## Nb in Im-3m, Pd on Nb's site at the coherent twin boundary on (112), after sliding sideways from the ideal structure
r2SCAN results
Bader charge on Pd at the site closest to the fault plane: -1.35 e
nearest-neighbour distance of Pd at the site closest to the fault plane: 2.818 Å
net atomic charge of Pd from Bader analysis, far from the fault: -1.38 e
d<sub>NN</sub>(Pd) far from the fault: 2.861 Å
ΔV<sub>rel</sub> at a site remote from the fault plane: -4.2 Å^3

## Si in Fd-3m, interstitial Pd at the coherent twin boundary on (111), charge 0
r2SCAN (VASP) results
Q<sub>Bader</sub>(Pd), lowest-energy fault site: -0.6 e
minimum Pd–Si separation for the most stable site within the fault: 2.368 Å
net atomic charge of Pd from Bader analysis, far from the fault: -0.4 e
shortest Pd–Si bond length far from the fault: 2.458 Å
ΔV<sub>rel</sub> at a site remote from the fault plane: 7.8 Å^3

## W in Im-3m, palladium on the tungsten sublattice at the γ<sub>us</sub> configuration for (112) slip by 1/2[11-1]
r2SCAN results
Bader charge on Pd at the site closest to the fault plane: -0.80 e
nearest-neighbour distance of Pd at the site closest to the fault plane: 2.695 Å
net atomic charge of Pd from Bader analysis, far from the fault: -0.78 e
d<sub>NN</sub>(Pd) far from the fault: 2.772 Å
ΔV<sub>rel</sub> at a site remote from the fault plane: -0.6 Å^3

## isolated Pd atom on free-standing monolayer 1H-MoS<sub>2</sub> stretched biaxially by 6%, with two closest-spaced S vacancies on opposite faces, relaxed adsorption geometry
r2SCAN+rVV10 results
net atomic charge of Pd from Bader analysis: -0.33 e
Hirshfeld magnetic moment of Pd: 0.01 μB
total spin magnetic moment: 0 μB
shortest palladium–molybdenum distance: 2.63 Å